Simulation summary

| crystal | system | method | remark | result |
|---|---|---|---|---|
| Ru(0001) with a (2×2) overlayer of 0.25 ML O in hcp hollow sites | butanethiol adsorbed, 1.01 nm² supercell | transition-state theory on optB88-vdW//r²SCAN+rVV10 | not checked against measurements | kB T² d ln k_des/dT for molecular desorption at 250 °C 1.64 eV; base-10 logarithm of the rate constant for desorption of the intact molecule in s⁻¹ at 150 °C -1.5; base-10 logarithm of the rate constant for desorption of the intact molecule in s⁻¹ at 250 °C 2.3; base-10 logarithm of the rate constant for desorption of the intact molecule in s⁻¹ at 350 °C 4.8; base-10 logarithm of the rate constant for desorption of the intact molecule in s⁻¹ at 450 °C 6.6 |
| methylated amorphous SiO2 (a model of SiOCH), with 2.8 Si-CH3 and 1.4 OH per nm² | bis(ethylbenzene)molybdenum adsorbed, 1.45 nm² cell | transition-state theory on r²SCAN+rVV10 | not checked against measurements; one patch of a glass that a learned potential made; the slab may have a lower form | kB T² d ln k_des/dT for molecular desorption at 250 °C 0.77 eV; log10 A (s⁻¹), molecular desorption, 250 °C 18.3; base-10 logarithm of the rate constant for desorption of the intact molecule in s⁻¹ at 150 °C 9.1; base-10 logarithm of the rate constant for desorption of the intact molecule in s⁻¹ at 250 °C 10.9; base-10 logarithm of the rate constant for desorption of the intact molecule in s⁻¹ at 350 °C 12.1; base-10 logarithm of the rate constant for desorption of the intact molecule in s⁻¹ at 450 °C 12.9 |